DFT results

In2(BF4)F (P-1, No. 2)
functional: an independent-particle absorption spectrum (r2SCAN, shifted to HSE06's gap)
birefringence at 589 nm: 1.112
refractive index at 589 nm: 2.22
calculated height of the onset of absorption above the band gap: 0.15 eV

LiAlSiS4 (P222, No. 16)
functional: r2SCAN
magnetic moment: 0.00 μB per atom

BaPtAu2 (Cmcm)
functional: PBE
density: 11.84 g/cm³
energy above competing phases: 216 meV/atom
cohesive energy: 3.78 eV/atom
states at Fermi level: 0.28 per eV per atom

SrCaO2 (R-3m, No. 166)
functional: r2SCAN
volume: 15.4 Å³ per atom

TiTaRu2 (R-3m, No. 166)
functional: r2SCAN with the coupling to phonons
Sommerfeld coefficient γ in r2SCAN: 12.61 mJ/(mol K²)

h-boron nitride (P63/mmc, No. 194)
functional: rev-vdW-DF2
formation energy: -1.34 eV per atom
measured: formation enthalpy = -59.97 kcal/mol (hexagonal, 298 K, fluorine combustion calorimetry)

Fe2BeSi (P4/mmm, No. 123)
functional: r2SCAN
density: 6.25 g/cm³
energy above competing phases: 127 meV/atom
cohesive energy: 4.56 eV/atom
states at Fermi level: 0.54 per eV per atom

silicon(IV) sulfide (I4/mcm, No. 140)
functional: r2SCAN+D3
calculated least direct gap: 3.12 eV